formula & space group & functional & formation energy [eV per atom] \\
\hline
Cs5Re3S7 & #8 & r²SCAN+rVV10 & -1.09 \\
Ba12Au6Sn & Im-3 & DFT (r2SCAN) & -0.61 \\
Sr4LaMn5O13 & #6 & r²SCAN+U & -2.70 \\
Mg8In2Ga & Immm & DFT (r2SCAN) & -0.09 \\
La2NiB10 & #55 & DFT (r2SCAN) & -0.62 \\
P2H4I3 & #15 & r²SCAN+rVV10 & -0.03 \\
Sr2Pb2ErCu3O8 & P4/mmm & DFT (r2SCAN) & -1.93 \\
TmNiAl4 & #63 & DFT (r2SCAN) & -0.57 \\